## α-cristobalite SiO2(101) surface with 4.9 single silanol groups per nm², band of the antisymmetric Si-O stretch of O bonded to two Si (one mode per cell) at the reacting site after the step O-SiMe3* + SiH2Cl2 → O-SiH2Cl* + SiMe3Cl (earlier: SiMe3(NMe2) binds at O-H and loses NMe2 as HNMe2), 1.6 nm² cell
rev-vdW-DF2 results
remark: the product may have lower forms
mean bond length ⟨r⟩ of the stretching bonds: 1.626 Å

## amorphous InGaZnO4 surface model (OH coverage = 6.9 nm⁻²), band of the O-H stretch of hydrogen-bonded OH bonded to Ga and In (one mode per cell) at the reacting site after the step O-SiH3* + H2O → O-SiH2(OH)* + H2 (earlier: SiH3(NiPr2) binds at O-H and loses NiPr2 as HNiPr2), 1.2 nm² cell
rev-vdW-DF2 results
remark: one small patch, and a learned potential made the glass; the product may have lower forms
mean bond length ⟨r⟩ of the stretching bonds: 1.004 Å

## clean Si(001)-2×1, band of the Ge-H stretch of GeH3 bonded to Si (the lower in wavenumber of 2 such; one mode per cell) at the reacting site after the step GeH4(g) → GeH3* + H* (at the two atoms of one dimer (bare Si and bare Sn)), 2.4 nm² cell
rev-vdW-DF2 results
remark: the product may have lower forms
mean bond length ⟨r⟩ of the stretching bonds: 1.545 Å

## β-Si3N4(0001) with 6.0 NH2 and 6.0 NH per nm², band of the Si-N stretch of NH bonded to Hf and Si (mixed with the motion of the slab's own bonds; twist of NH2 bonded to Hf and Si; 2 modes per cell) at the reacting site before the step N-Hf(NH2)(NMe2)2* + NH3 → N-Hf(NH2)2(NMe2)* + HNMe2 (earlier: Hf(NMe2)4 binds at N-H and loses NMe2 as HNMe2, then NH3 replaces the grafted group's NMe2 with NH2, releasing HNMe2), 1.5 nm² cell
rev-vdW-DF2 results
mean bond length ⟨r⟩ of the stretching bonds: 1.711 Å

## clean Mo(110), band of the C-C stretch of CH bonded to two C and Mo (mixed with the C-C stretch of CH bonded to two C and two Mo; bend of CH bonded to two C and two Mo; one mode per cell) at the reacting site after the step RuCp2 → Ru(C5H5)* + C5H5*, 1.1 nm² cell
DFT (PBEsol) results
remark: the product may have lower forms
mean bond length ⟨r⟩ of the stretching bonds: 1.446 Å

## OH-terminated α-Al2O3(0001) with 15.3 bridging OH nm⁻², band of the O-H stretch of hydrogen-bonded OH bonded to two Al and Zn (the higher in wavenumber of 2 such; one mode per cell) at the reacting site after the step O-SiMe3* + ZnEt2 → O-ZnEt* + SiMe3Et (earlier: SiMe3(NMe2) binds at O-H and loses NMe2 as HNMe2), 1.4 nm² cell
r2SCAN+rVV10 results
remark: the product may have lower forms
mean bond length ⟨r⟩ of the stretching bonds: 0.970 Å
Cartesian harmonic force constant k coupling the two atoms along their bond: 44.2 eV/Å²
hydrogen-bonding distance r(H···O): 1.86 Å

## bare W(110), band of the antisymmetric W-O stretch of O bonded to Mo and two W (one mode per cell) at the reacting site before the step MoO2Cl* → MoO2* + Cl* (earlier: MoO2Cl2 dissociates at its bond to Cl), 1.1 nm² cell
rev-vdW-DF2 results
remark: other bonds also changed, which the equation doesn't show
mean bond length ⟨r⟩ of the stretching bonds: 2.164 Å

## clean Cu(111), band of the antisymmetric Si-C stretch of CH3 bonded to Si (mixed with the rock of CH3 bonded to Si; 2 modes per cell) at the reacting site after the step SiMe3(NMe2) → SiMe3* + NMe2*, 0.9 nm² cell
rev-vdW-DF2 results
remark: the product may have lower forms
mean bond length ⟨r⟩ of the stretching bonds: 1.903 Å

## clean Ru(0001), band of the symmetric N-H stretch of NH2 bonded to two Ru (one mode per cell) at the reacting site before the step NH2* → NH* + H* (earlier: NH2 is adsorbed alone), 1.0 nm² cell
r2SCAN+rVV10 results
mean bond length ⟨r⟩ of the stretching bonds: 1.017 Å
Cartesian harmonic force constant k coupling the two atoms along their bond: 39.6 eV/Å²

## clean Ni(111), band of the symmetric Ni-Mo stretch of Mo bonded to Cl, three Ni and two O (mixed with the motion of the slab's own bonds; one mode per cell) at the reacting site after the step MoO2Cl2 → MoO2Cl* + Cl*, 0.8 nm² cell
r2SCAN+rVV10 results
remark: the product may have lower forms
mean bond length ⟨r⟩ of the stretching bonds: 2.363 Å
Cartesian harmonic force constant k coupling the two atoms along their bond: 6.3 eV/Å²
share of the assigned vibration in the band: 35 %

## clean Co(0001), band of the Mo-Cl stretch of Cl bonded to Mo (one mode per cell) at the reacting site after the step MoO2Cl2 → MoO2Cl* + Cl*, 0.8 nm² cell
DFT (PBEsol) results
remark: the product may have lower forms
mean bond length ⟨r⟩ of the stretching bonds: 2.258 Å

## bare (-111) surface of monoclinic ZrO2, band of the symmetric C-H stretch of CH3 bonded to Si (3 modes per cell) at the reacting site after the step SiMe3(NMe2) → SiMe3* + NMe2*, 1.3 nm² cell
rev-vdW-DF2 results
remark: the product may have lower forms
mean bond length ⟨r⟩ of the stretching bonds: 1.104 Å

## Si0.5Ge0.5(100)-(2×1), with one H on each dimer atom, band of the Ge-H stretch of GeH bonded to Ge and two Si (one mode per cell) at the reacting site after the step Si-H* + Hf(NEtMe)4 → Si-Hf(NEtMe)3* + HNEtMe, 1.2 nm² cell
DFT (PBEsol) results
remark: one random arrangement of the alloy; the product may have lower forms
mean bond length ⟨r⟩ of the stretching bonds: 1.553 Å

## clean Ir(111), band of the symmetric C-H stretch of CH3 bonded to Ir (one mode per cell) at the reacting site before the step Me* + H* → CH4 (earlier: CH4 dissociates at a bond to H), 1.0 nm² cell
rev-vdW-DF2 results
mean bond length ⟨r⟩ of the stretching bonds: 1.100 Å

## bare p(2x2) Ge(100) slab with buckled Ge–Ge dimers, band of the C-H stretch of CH3 bonded to N (the 3rd highest in wavenumber of 3 such; one mode per cell) at the reacting site after the step Hf(NMe2)4 → Hf(NMe2)3* + NMe2*, 1.3 nm² cell
rev-vdW-DF2 results
remark: the product may have lower forms
mean bond length ⟨r⟩ of the stretching bonds: 1.116 Å

## hydroxylated monoclinic HfO2(-111), with 2.3 terminal OH and 2.3 bridging OH per nm², band of the Hf-F stretch of F bonded to Hf and Mo (the higher in wavenumber of 2 such; 2 modes per cell) at the reacting site before the step O-MoF5* + H2O → O-MoF4(OH)* + HF (earlier: MoF6 binds at O-H and loses F as HF), 1.3 nm² cell
rev-vdW-DF2 results
remark: other bonds also changed, which the equation doesn't show
mean bond length ⟨r⟩ of the stretching bonds: 2.092 Å